First-principles data

r2SCANh gives Zn₂CdCaS₄ (Amm2) a calculated lowest direct bandgap of 2.801 eV. PBEsol predicts that La₃As₂Te (Immm) has a V/N of 29.9 A^3/atom. PET-OMAD-S (machine-learned potential) predicts that Ga₂Al₂P₃Bi (P3m1) has a lowest Γ-point phonon frequency excluding acoustic modes (imaginary reported as negative) of 36.94 cm^-1. PBEsol predicts that TiNa₂TeO₆ (R3̄) has a B_0 of 151 GPa. PET-OMat-S (machine-learned potential) gives Ga₂PtCuSr (I4̄m2) a second-order elastic constant C11 of 105.9 GPa, a second-order elastic constant C12 of 26.80 GPa, a second-order elastic constant C13 of 59.16 GPa, a second-order elastic constant C33 of 86.11 GPa and a second-order elastic constant C44 of -65.26 GPa. PBEsol+DMFT gives monoclinic niobium(IV) telluride a largest lasting magnetic moment of any d shell in the paramagnetic regime of 0.133 μ_B, a largest equal-time local magnetic moment of any d shell of 1.748 μ_B and a quasiparticle mass renormalisation of 1.099. GW (G0W0@r2SCAN) predicts that Hf₂Ba₃O₇ (I4/mmm) (-1.5% biaxial strain in the (100) plane) has a calculated E_g of 5.08 eV. PBEsol gives Al₂Na₂Po₃Te (Fmm2) a ΔH_f of -0.49 eV/atom.